Te_As in Al2AsSb (P-4m2, No. 115) (an ordered alloy) was studied in DFT-HSE06, where its distance from the Te atom to its nearest neighbour, Al (charge +1) equals 2.72 Å and its displacement of the Te atom from the lattice site (charge +1) equals 0.00 Å.